At the r²SCAN+rVV10 level, an O atom (in HO2; bonded to H and O) of reacted O2 (turned into HO2 (with H from the slab, on Si)) on α-cristobalite SiO$_{2}$(101) surface carrying 4.9 Si-H per nm² (adsorbate coverage of 0.61 per nm²) (remark: other products may be lower) shows a d_O-H of 0.97 angstrom, an interatomic distance between bonded O atoms of 1.47 angstrom and a vertical distance above the highest heavy atom of the adsorbate-free surface of 1.4 angstrom.